DFT results

trigonal Mn2Os(CN)6 in P-31m, no. 162 / r2SCAN / average phonon frequency of the Mn atoms: 160 1/cm / average phonon frequency of the Os atoms: 169 1/cm / average phonon frequency of the C atoms: 749 1/cm / average phonon frequency of the N atoms: 557 1/cm
cubic ordered GaAs0.25P0.75 in P-43m, no. 215 / r2SCAN / mean on-site force constant Φ_ii of Ga: 167 N/m / mean on-site force constant Φ_ii of As: 202 N/m / mean on-site force constant Φ_ii of P: 198 N/m
orthorhombic ordered CdSe0.25S0.75 in Pmn2_1, no. 31 / r2SCAN / average static dielectric constant: 9.0 / mean polar optical phonon energy: 34 meV / average phonon energy: 20 meV
rhombohedral rubidium lead bromide Rb4PbBr6 in R-3c, no. 167 / r2SCAN and r2SCAN+rVV10 / highest LO frequency of the IR-active modes: 142 1/cm